Computed values

CuAuGe [P4/nmm] by r2SCAN meta-GGA → principal component of the electric field gradient at the gold site -8.10 ×10²¹ V/m², η$_{Q}$(Au) 0.00
Cu$_{2}$BeSiS$_{4}$ [I$\bar{4}$2m] by r2SCAN meta-GGA (remark: signs depend on the cell's orientation) → electrooptic constant r$_{41}$ 0.15 pm/V
AgScSe$_{2}$ [P$\bar{3}$m1], interstitial H atom by DD-RSH-CAM → (1-/1+) defect level above the top of the valence band 0.94 eV, (1-/1+) defect level below the bottom of the conduction band 0.77 eV
VPdPtAu [P4mm], 197Au Mössbauer spectrum by r2SCAN meta-GGA → Au quadrupole splitting 0.70 mm/s, principal component of the electric field gradient at the gold site 6.55 ×10²¹ V/m², η$_{Q}$(Au) 0.17
Cu$_{2}$CdSiSe$_{2}$S$_{2}$ [C2] by r2SCAN meta-GGA → root-mean-square displacement of Cu along one axis at 0 K 0.054 Å, root-mean-square displacement of Cd along one axis at 0 K 0.046 Å, root-mean-square displacement of Si along one axis at 0 K 0.048 Å, root-mean-square displacement of Se along one axis at 0 K 0.042 Å, root-mean-square displacement of S along one axis at 0 K 0.050 Å
FeIr$_{2}$ [Cmcm] by r2SCAN meta-GGA → η$_{Q}$(Fe) 0.30
Pt$_{4}$AuZn$_{5}$ [P4/mmm] by r2SCAN meta-GGA → principal component of the electric field gradient at the gold site 10.9 ×10²¹ V/m², η$_{Q}$(Au) 0.00, abs(C$_{Q}$) for Au 144 MHz, highest NQR transition frequency for Au 72.0 MHz
Sc$_{3}$PtGa$_{2}$Al$_{3}$ [P$\bar{6}$2m] by r2SCAN meta-GGA → principal component of the electric field gradient at the platinum site -5.52 ×10²¹ V/m², η$_{Q}$(Pt) 0.00
RbAu(IO$_{3}$)$_{4}$ [C2], 197Au Mössbauer parameters by r2SCAN meta-GGA → Au quadrupole splitting 1.43 mm/s, principal component of the electric field gradient at the gold site 13.4 ×10²¹ V/m², η$_{Q}$(Au) 0.18
Co$_{5}$Ru [Amm2] by r2SCAN+SOC → magnetocrystalline anisotropy energy per unit volume 0.13 MJ/m³, magneto-crystalline anisotropy energy E$_{MCA}$ 0.011 meV per magnetic atom
Ta4FeNi [P4/mcc] by r2SCAN meta-GGA → mean spins by Hirshfeld partitioning (Fe) 1.44 μB
LaPtAg [Cmcm] by r2SCAN meta-GGA → principal component of the electric field gradient at the lanthanum site 2.85 ×10²¹ V/m², abs(C$_{Q}$) for La 14.2 MHz, highest NQR transition frequency for La 3.03 MHz, principal component of the electric field gradient at the platinum site -34.3 ×10²¹ V/m², η$_{Q}$(Pt) 0.98
Ag$_{3}$Au$_{4}$In [I4/mmm] by r2SCAN meta-GGA → principal component of the electric field gradient at the gold site -5.08 ×10²¹ V/m², η$_{Q}$(Au) 0.98, abs(C$_{Q}$) for Au 67.2 MHz, highest NQR transition frequency for Au 38.6 MHz
YbPb [P4/mmm] by r2SCAN meta-GGA → temperature coefficient of resistivity at 300 K 0.34 % per K, volume resistivity at 77 K 3.5 micro-ohm cm, resistivity of a 8 nm nanowire along the most favorable of the three axes at 300 K 19 micro-ohm cm, 300 K current-weighted mean free path of conduction electrons 9.7 nm, transport relaxation time τ$_{tr}$ (Drude model, 300 K) 13 fs, κ$_{e}$ (Wiedemann–Franz, 300 K) 49 W/m·K
cobalt(II) iodate [P2$_{1}$] by r2SCAN meta-GGA → root-mean-square displacement of Co along one axis at 298 K 0.095 Å, root-mean-square displacement of I along one axis at 298 K 0.088 Å, root-mean-square displacement of O along one axis at 298 K 0.118 Å
CuSc$_{7}$Cl$_{12}$ [R$\bar{3}$] by HSE06 hybrid DFT → calculated band gap 0.14 eV
MnAuSe$_{2}$ [R$\bar{3}$m] by r2SCAN meta-GGA → abs(C$_{Q}$) for Au 541 MHz, highest NQR transition frequency for Au 270 MHz
Ba$_{2}$RuIr$_{3}$O$_{12}$ [Cm] by r2SCAN meta-GGA → total DOS at the Fermi energy calculated with SOC 0.30 per eV per atom
MoIr$_{2}$Zn [P4/mmm] by r2SCAN meta-GGA → abs(C$_{Q}$) for Ir 308 MHz, highest NQR transition frequency for Ir 154 MHz
Bi$_{3}$SbSe$_{6}$ [P2$_{1}$/m] by r2SCAN+SOC (remark: The undoped crystal's own electrons and holes change the coefficient by 10 μV/K or more up to 10¹⁸ per cm³ at 600 K and up to 10¹⁹ at 900 K, and the second set's often at heavier doping and lower temperature too. Those values, of which some even have their sign reversed, hang on the gap, and on giving electrons and holes the same relaxation time. r2SCAN usually makes a gap too narrow. HSE06 gives these bands a gap of 0.86 eV) → σ/τ (undoped, 300 K) 9.9e-06 ×10¹⁸ per Ω m s
Ag2HfTe3 [P21/m] by r2SCAN+rVV10 shifted to the HSE06 gap → direct absorption onset at α = 10 μm⁻¹ 1.88 eV
CrFe [P4/nmm] by r2SCAN+SOC → magnetocrystalline anisotropy energy per unit volume -1.31 MJ/m³, magneto-crystalline anisotropy energy E$_{MCA}$ -0.10 meV per magnetic atom
zinc hexafluorotitanate [R$\bar{3}$], Al-on-Ti substitution, growth conditions most conducive to defect formation by r2SCAN with HSE06 band edges (remark: further charges may be stable) → formation energy (charge 0, Fermi level at VBM) 1.35 eV, formation energy (charge -1, Fermi level at VBM) 3.69 eV
cubic GaMo$_{4}$S$_{8}$, based on the r2SCAN crystal structure by G₀W₀@r2SCAN → calculated minimum direct energy gap 0.56 eV
Rb2Nd2US6 [C2/m] by r2SCAN+rVV10 (remark: 4f levels left out) → calculated band gap including spin-orbit coupling 0.74 eV
rhombohedral perovskite LAO, vacancy-H pair (V$_\text{O}$–H$_\text{i}$) by r2SCAN meta-GGA (remark: the atom fills the vacancy) → (1+/3+) defect level above the top of the valence band 0.97 eV
Fe$_{3}$Pt$_{2}$ [Fdd2] by r2SCAN+SOC → orbital magnetic moment of platinum with spins along the a axis 0.106 Bohr magnetons, m$_{orb}$(Pt) for M ∥ b 0.099 Bohr magnetons
Ba3Sr3Sb2N2 [P63/mmc], O on N's site, in the growth that favours it most by r2SCAN+rVV10 with HSE06 band edges (remark: further charges may be stable) → formation energy for E$_{F}$ in the middle of the band gap -0.23 eV
Sr$_{2}$Ca$_{2}$IrO$_{6}$ [C2], 193Ir Mössbauer parameters by r2SCAN meta-GGA → Ir quadrupole splitting -4.66 mm/s, principal component of the electric field gradient at the iridium site -29.1 ×10²¹ V/m², η$_{Q}$(Ir) 0.48
MgHfCoIr [F$\bar{4}$3m], 193Ir Mössbauer parameters by r2SCAN meta-GGA → Ir quadrupole splitting -0.19 mm/s, principal component of the electric field gradient at the iridium site -1.24 ×10²¹ V/m², η$_{Q}$(Ir) 0.00
kiddcreekite (Cu$_{6}$SnWS$_{8}$) by GW (G₀W₀@r2SCAN) → calculated band gap including spin-orbit coupling 1.53 eV
cubic Bi$_{4}$Si$_{3}$O$_{12}$(110)/orthorhombic ZrO$_{2}$(110) heterostructure by r2SCAN+rVV10 with HSE06 band edges (remark: this method missed its lab check) → conduction band offset E$_{c}$(Bi$_{4}$Si$_{3}$O$_{12}$) − E$_{c}$(ZrO$_{2}$) 0.63 eV